1. hexagonal potassium copper selenide KCuSe (P6₃/mmc): r²SCANh magnetic moment 0.0 μB/atom
2. trigonal Sn₃TeS₂ (P-3m1): rev-vdW-DF2 magnetic moment 0.0 μB/atom
3. hexagonal cerium palladium arsenide CePdAs (P6₃/mmc): r²SCAN+rVV10 (remark: the magnetic order is undecided) magnetic moment 0.3 μB/atom
4. orthorhombic gallium aluminum nitride Ga₂AlN₃ (Imm2): hybrid DFT (HSE06) magnetic moment 0.0 μB/atom
5. monoclinic barium manganese ruthenium oxide Ba₂MnRuO₆ (C2/m): DFT (r2SCAN) magnetic moment 0.0 μB/atom
6. cubic zirconium molybdenum oxide Zr₂₆MoO₅₄ (Fm-3m): DFT (r2SCAN) (remark: the magnetic order is undecided) magnetic moment 0.0 μB/atom
7. L12 ZrIr₃: DFT (r2SCAN) magnetic moment 0.0 μB/atom
8. tetragonal RhCu₂Zn₅ intermetallic (I4/mmm): r²SCAN+rVV10 magnetic moment 0.0 μB/atom